First-principles data

monazite-type calcium selenate, point defect F(O) (site 4 of 4), 1 in 16; r2SCAN+D3(BJ); total magnetic moment per cell 1 Bohr magnetons; maximum local spin moment 0.257 Bohr magnetons
Hf3TiS4Se4, sheet; r2SCAN+rVV10; ionization energy 6.06 eV